Simulation summary

crystal; space group; system; functional; E_f [eV]
AsBa2CdNaS3Sr; R3m; neutral S monovacancy, S-rich chemical potentials; r²SCAN; 4.4
CdO4Te; Pbcn; neutral O monovacancy, O-rich chemical potentials; r²SCAN; 1.8
Ag5Cd4CuIn10Li4S24; P1; neutral Ag monovacancy, Ag-rich chemical potentials; r2SCAN+rVV10; 1.1
C2Nd28O41; P3; neutral Nd monovacancy, Nd-rich chemical potentials; r²SCAN; 6.2
AsNbO5; P4/n; neutral O monovacancy, O-rich chemical potentials; r²SCAN; 2.5
InTi4N5 (indium titanium nitride); R-3m; neutral In monovacancy, In-rich chemical potentials; r²SCAN; 1.2
Mn3TiN4 (manganese titanium nitride); P4/mmm; neutral N monovacancy, N-rich chemical potentials; r²SCAN; 0.6
CoNiGe (cobalt nickel germanide); P6_3/mmc; neutral Ni monovacancy, Ni-rich chemical potentials; r²SCAN; 0.3
AuVO4; C2/c; neutral O vacancy, O-rich; r²SCAN; 2.0
CaMgBiI (calcium magnesium bismuth iodide); P3m1; neutral I monovacancy, I-rich chemical potentials; r2SCAN+rVV10; 3.7
Ac2S7Si2; P2_1/c; neutral Si monovacancy, Si-rich chemical potentials; r²SCAN; 3.6
Hf5Ir2Cu3AlSn4; P1; neutral Cu vacancy, Cu-rich; r²SCAN; 2.0
Ag3Mg6ZnAl2Te12; I-42m; neutral Mg vacancy, Mg-rich; r²SCAN; 2.8
Ti3VO6 (titanium vanadium oxide); Cc; neutral O monovacancy, O-rich chemical potentials; r²SCAN; 5.3
As2Ba4GaKTe3; P2_1/c; neutral Te monovacancy, Te-rich chemical potentials; r2SCAN+rVV10; 4.6
K2MgNiO7Si2; P312; neutral O monovacancy, O-rich chemical potentials; r2SCAN+U; 6.3
MgZrN2 (magnesium zirconium nitride); R-3m; neutral N monovacancy, N-rich chemical potentials; r²SCAN; 3.7
HfPtSn intermetallic; F-43m; neutral Sn monovacancy, Sn-rich chemical potentials; r²SCAN; 4.8
CaCdSe2 (calcium cadmium selenide); R-3m; neutral Se monovacancy, Se-rich chemical potentials; r2SCAN+rVV10; 3.5
NaCa2NiCl3 (sodium calcium nickel chloride); P4/mmm; neutral Cl monovacancy, Cl-rich chemical potentials; r2SCAN+rVV10; 4.4
As2O7Si; P2_1; neutral O monovacancy, O-rich chemical potentials; r²SCAN; 1.9
CaSc3Rh8Ga4 intermetallic; Pm-3m; neutral Ga monovacancy, Ga-rich chemical potentials; r²SCAN; 3.8
Ba2AgInTe4 (barium silver indium telluride); I-42m; neutral Ag monovacancy, Ag-rich chemical potentials; r2SCAN+rVV10; 0.9
AsCa3LaSeTe2; R3m; neutral Se monovacancy, Se-rich chemical potentials; r2SCAN+rVV10; 5.2
Ti5V4C6 (titanium vanadium carbide); C2/m; neutral C monovacancy, C-rich chemical potentials; r²SCAN; 2.5
LiFeIr3Al intermetallic; Amm2; neutral Fe monovacancy, Fe-rich chemical potentials; r²SCAN; 2.8
CdAl3PbAs5 (cadmium aluminum lead arsenide); P1; neutral Cd monovacancy, Cd-rich chemical potentials; r²SCAN; 2.7
Ca2Ni2O5 (calcium nickel oxide); Pbam; neutral O monovacancy, O-rich chemical potentials; r²SCAN; 0.9
Cs2Cd3S4; Ibam; neutral Cd vacancy, Cd-rich; r2SCAN+rVV10; 3.0
Li18CaMg2Hf6Zr6N24; P-3m1; neutral N vacancy, N-rich; r²SCAN; 3.8
As2O9V3; P4bm; neutral As monovacancy, As-rich chemical potentials; r2SCAN+U; 2.2
AsBa4LaS16Sr12; P-1; neutral S monovacancy, S-rich chemical potentials; r2SCAN+rVV10; 5.3